An Al atom (bonded to 3 O at 1.71 to 1.78 Å and 1 N at 1.89 Å; bonded to the added N; 0.5 Å into the amorphous Al2O3 from the interface) at an O vacancy with added N (charge +1; 0.1 Å into the amorphous In3GaZn2O8 from the interface) in a stack of amorphous Al2O3 on amorphous In3GaZn2O8 was studied in HSE06 ΔSCF (remark: atoms' shifts narrowly missed their lab check; one small model of the interface; the frozen core made Al's shifts 12% off in test molecules), where its EB − ⟨EB⟩ for Al 2p (average taken inside the amorphous Al2O3 without the defect) equals 0.34 eV.